Computed values

According to DFT (r2SCAN), MgSi(PO4)2 (C2, No. 5) (treated as non-magnetic) has a ΔHf of -2.7 eV atom⁻¹.
According to PBEsol+DMFT at 600 K with a fixed double counting, Mn3Rh4As (R-3m) (double counting: fixed, kelvin: 600) has a percentage of magnetic-ion-derived states at the poorer edge of the DMFT gap Eg, reported as 0 if Eg is zero or set by a wide band of 0.0 % and a mean long-time local moment on manganese in dynamical mean-field theory of 3.9 μB.
At the r²SCAN+rVV10 level, Al2(SeO3)3·6H2O (P-62c, No. 190) shows a D_calc of 2.60 g/cm3, an energy above the convex hull of competing phases of 2 meV/atom and an E_coh of 4.08 eV atom⁻¹.
At the r²SCAN+rVV10 level, 3R-MoSeS shows a D_calc of 5.96 g/cm3, an energy above the convex hull of competing phases of 7 meV/atom and an E_coh of 4.79 eV atom⁻¹.
According to DFT (r2SCAN), ZrPtH (P4/nmm, No. 129) has a volume of 13 Å³ per atom.
At the DFT (PBEsol) level, RbEuP2O7 (R3m, No. 160) shows a PBEsol band gap excluding f states (at the Hubbard-I valence) of 4.9 eV.
According to DFT (r2SCAN), CrTiS2 (P2_1/m, No. 11) has a ΔHf of -1.2 eV atom⁻¹.
According to DFT (r2SCAN), Ti6Co16Si7 (Fm-3m, No. 225) has a volume of 12 Å³ per atom.
At the DFT (PBEsol) level, CaNiSi2O6 clinopyroxene shows an energy width W of the d bands nearest the Fermi level of 0.50 eV, a largest hopping integral in the frontier d bands of 0.080 eV and an energy spread of the frontier d-orbital levels of 0.00 eV.
At the r²SCAN+rVV10 level, NaCaBiCl6 (Imm2, No. 44) shows a ΔHf of -1.9 eV atom⁻¹.
At the r²SCAN+rVV10 level, Al3SbSe4 (C2/m, No. 12) shows a volume of 28 Å³ per atom.
According to DFT (r2SCAN), CaZnSi (P6_3/mmc, No. 194) has a D_calc of 3.51 g/cm3, an energy above the convex hull of competing phases of -54 meV/atom, an E_coh of 3.27 eV atom⁻¹ and a total density of states (TDOS) at EF of 0.14 per eV per atom.
At the DFT (r2SCAN) level, K2LiOsO6 (Imm2, No. 44) shows a total magnetic moment per atom of 0.0 μ_B/atom.
According to r²SCAN+U, Ca4FeO5 (C2/m, No. 12) has a D_calc of 3.80 g/cm3.
According to DFT (PBE), CeReSi (P4/nmm, No. 129) has a volume of 20 Å³ per atom.
According to DFT (r2SCAN), KPtO2 (Cmcm, No. 63) has a D_calc of 5.72 g/cm3 and an E_coh of 4.11 eV atom⁻¹.
At the DFT (r2SCAN) level, Cs6AuBiF2 (Fm-3m) shows a total magnetic moment per atom of 0.0 μ_B/atom.
At the r²SCAN+U level, CaFeMo2O8 (P2/c, No. 13) (remark: the magnetic order is undecided) shows a largest site-resolved magnetic moment of 3.41 μB and a magnetization of 0.33 T.
At the r²SCAN+rVV10 level, SrHg2F6 (P-62m) shows a ΔHf of -2.5 eV atom⁻¹.
According to hybrid DFT (HSE06), Ni3CoO4 (Pm-3m, No. 221) has a calculated energy gap of 4.0 eV.
At the r²SCAN+U+rVV10 level, CoI2 (Pna2_1, No. 33) shows a volume of 36 Å³ per atom.
According to DFT (r2SCAN), Tl4VO5 (P3, No. 143) (treated as non-magnetic) has a ΔHf of -1.4 eV atom⁻¹.
At the r²SCAN+D3 level, Cu2HgHfTe4 (P-42m, No. 111) shows a ΔHf of -0.4 eV atom⁻¹.
At the r²SCAN+rVV10 level, BeHPO4·5H2O (P1, No. 1) shows an energy above the convex hull of competing phases of 12 meV/atom and an E_coh of 4.14 eV atom⁻¹.
According to DFT (PBE), Ni2ZnSn (Fm-3m, No. 225) has a D_calc of 8.97 g/cm3, an energy above the convex hull of competing phases of 69 meV/atom, an E_coh of 3.63 eV atom⁻¹ and a total density of states (TDOS) at EF of 0.46 per eV per atom.
According to DFT (r2SCAN), RbPbBr3 (Pnma, No. 62) has a total magnetic moment per atom of 0.0 μ_B/atom.
According to DFT (PBE), CsIr2O6 (Fd-3m) has a ΔHf of -0.9 eV atom⁻¹.
According to DFT (PBE), tetragonal KAlF4 (P4/mbm) has a total magnetic moment per atom of 0.0 μ_B/atom.
At the a learned potential, quasi-harmonic to first order, on a structure that the potential relaxed and DFT didn't level, RhPSe (P2_13, No. 198) shows an axial thermal expansivity (1/c)(dc/dT) at 300 K from an ML potential of 6.1 ppm/K.
According to r²SCAN+rVV10, AlHSe (P-6m2, No. 187) has a D_calc of 3.33 g/cm3, an energy above the convex hull of competing phases of 195 meV/atom and an E_coh of 3.32 eV atom⁻¹.
At the DFT (r2SCAN) level, Na3Sc3C2Cl4 (P-3m1, No. 164) shows a D_calc of 2.93 g/cm3 and an E_coh of 4.56 eV atom⁻¹.
At the DFT (r2SCAN) level, KAuS (Cmcm) shows a ΔHf of -0.9 eV atom⁻¹.